First-principles data

Task: estimate the r2SCAN+rVV10, averaged at 300 K result for AgCl (silver monochloride) in Pm3̄m.
Answer: average effective mass of holes 1.35 mₑ

Task: estimate the r2SCAN result for Ti6Sn7O26 in P21.
Answer: density 5.75 g/cm3, signed distance to the hull of all other phases (positive above) 17 meV per atom and crystal binding energy relative to isolated atoms 5.72 eV/atom

Q: What does the bands' velocities (r2SCAN, with PBEsol's spin-orbit correction) give for HfZrSi2 in Amm2 (spin-orbit: if heavy)?
A: The plasma frequency ωp (r²SCAN, with any spin-orbit correction) is 3.54 eV.

Q: What does r2SCAN+rVV10 give for Li₂BaSiSe₄ in I4̄2m?
A: The average volume per atom is 24.8 Å3/atom.